Simulation summary

H-terminated Si<sub>0.5</sub>Ge<sub>0.5</sub>(100)-(2×1) with one H per dimer atom, etch step (*Ge)(*Si)Si(OH)2 + H2O(g) + H2O(g) → (*Ge)Si(OH)3 + *SiH + H2O(g) (H2O breaking the Si-Si back bond, with a second H2O as the proton's relay; once the site has reacted with 1 H2O), at the Si whose 2.36 Å bond ruptures, initially bound to O at 1.64 and 1.65 Å, Si at 2.36 Å and Ge at 2.41 Å, lateral cell area 1.22 nm² by rev-vdW-DF2//r²SCAN+rVV10 (remark: not checked against measurements; one random arrangement of the alloy) → pre-reaction coadsorption energy of the two molecules (negative values indicate binding) -1.00 eV, net energy change from separated reactants to separated products at the best site located -0.82 eV
NH<sub>2</sub>/NH-terminated β-Si<sub>3</sub>N<sub>4</sub>(0001) (6.0 NH<sub>2</sub>/nm², 6.0 NH/nm²), etch step (*N)2(*NH)Si(OH) + H2O(g) + H2O(g) → (*N)(*NH)Si(OH)2 + *NH + H2O(g) (H2O breaking the Si-N back bond (to *N), with a second H2O as the proton's relay), 1.50 nm² supercell by HSE06-D3(BJ)//r²SCAN+rVV10 with a ωB97M-V cluster correction (remark: not checked against measurements) → pre-reaction coadsorption energy of the two molecules (negative values indicate binding) -1.00 eV, ΔE (separated reactants → separated products) 0.96 eV, energy of reaction from infinitely separated reactants to surface-bound products prior to desorption 0.64 eV
hydroxylated m-HfO<sub>2</sub>(001) (7.6 bridging OH nm⁻²), etch step *Hf + *OH + HF(g) + NH3(g) → *Hf-F + H2O(g) + NH3(g) (HF turning OH into H2O, with NH3 as the proton's relay), surface unit cell of 1.06 nm² by rev-vdW-DF2//r²SCAN+rVV10 (remark: not checked against measurements) → ΔE<sub>co</sub>-ads of the two molecules prior to reaction (negative means binding) -1.23 eV, ΔE<sub>rxn</sub> (separated reactants → separated products) 0.40 eV, minimum ΔE<sub>rxn</sub> over the sites sampled (separated reactants → separated products) -0.44 eV
amorphous Si2N2O with 1.7 NH2, 3.4 OH and 3.4 NH per nm², etch step (*NH)2(*O)SiF + HF(g) + NH3(g) → (*NH)2SiF2 + *OH + NH3(g) (HF breaking the Si-O back bond, with NH3 as the proton's relay), at the Si that starts bonded to F at 1.59, O at 1.64, N at 1.69 and N at 1.71 Å, whose 1.64 Å bond breaks, 1.18 nm² cell by r²SCAN+rVV10 (remark: not checked against measurements; a proton is already shared or passed in the adsorbed state; one patch of a glass that a learned potential made; one site of one small amorphous model; the surface is metastable, as it has a lower form) → pre-reaction coadsorption energy of the two molecules (negative values indicate binding) -1.63 eV
hydroxylated beta-phase Ga<sub>2</sub>O<sub>3</sub>(010) carrying 5.8 on-top OH and 5.8 bridging OH per nm², etch step *Ga + *OH + HF(g) + H2O(g) → *Ga-F + H2O(g) + H2O(g) (HF turning OH into H2O, with H2O as the proton's relay), 1.37 nm² supercell by RPBE//r²SCAN+rVV10 (remark: not checked against measurements) → pre-reaction coadsorption energy of the two molecules (negative values indicate binding) -0.48 eV, ΔE (separated reactants → separated products) 0.04 eV, net energy change from separated reactants to separated products at the best site located -0.50 eV, energy of reaction from infinitely separated reactants to surface-bound products prior to desorption -0.90 eV
chlorinated rutile TiO2(110), with 2.6 terminal Cl and 2.6 bridging Cl per nm², etch step *TiCl + *O + HF(g) + H2O(g) → *TiCl-F + *O-H + H2O(g) (HF splitting its H-F bond over TiCl and O, with H2O as the proton's relay), 1.15 nm² cell by HSE06-D3(BJ)//r²SCAN+rVV10 (remark: not checked against measurements; includes the strain of a crowded layer; sensitive to the slab's thickness) → ΔE<sub>co</sub>-ads of the two molecules prior to reaction (negative means binding) -2.02 eV
α-cristobalite SiO<sub>2</sub>(101) with a surface NH<sub>2</sub> density of 4.9 nm⁻², etch step (*O)SiF3 + HF(g) + H2O(g) → *OH + H2O(g) + SiF4(g) (HF breaking the last Si-O back bond, with H2O as the proton's relay; once the site has reacted with 2 HF), 1.63 nm² supercell by HSE06-D3(BJ)//r²SCAN+rVV10 (remark: not checked against measurements; a proton is already shared or passed in the adsorbed state; the surface is metastable, as it has a lower form) → pre-reaction coadsorption energy of the two molecules (negative values indicate binding) -1.19 eV